DFT results

VBr$_{2}$ (vanadium dibromide) (space group R$\bar{3}$m)
functional: r2SCAN+U+rVV10
distance between the nearest vanadium and bromine atoms: 2.65 Å

Ba3YFe2O9 (space group P3m1)
functional: r2SCAN+U
distance between the nearest iron and oxygen atoms: 1.81 Å
distance between the nearest yttrium and oxygen atoms: 2.14 Å
distance between the nearest barium and oxygen atoms: 2.76 Å